- thermal ALD of NiAl on Al/Ni-terminated NiAl(110) from Ni(dmap)2, then Al(CH3)2Cl, then H2, doses: 10 Pa for 2 s then 100 Pa for 10 s then 100 Pa for 10 s, with 5 s purges, dmap: 1-dimethylamino-2-propoxide: a mean-field microkinetic model on rev-vdW-DF2 (worse than guessing on published processes) (remark: this model missed its lab check; growth from the precursor alone may be false; the model has no sink for the precursor's carbon, so any that stays limits growth; unlimited, CVD-like growth from an endless supply of gas, with solid C favoured; the amount may depend on the film's assumed reach) net Al growth per cycle (400 °C) 390 atoms/nm², net Ni growth per cycle (400 °C) 320 atoms/nm²